DFT results

PBE+D3(BJ) gives Nb2W2Se7Te (space group Cm) (+3% biaxial strain in the (100) plane) (remark: doubtful) a density of electronic states g(E) within roughly 0.4 eV on either side of the Fermi level of 0.454 states/eV per atom.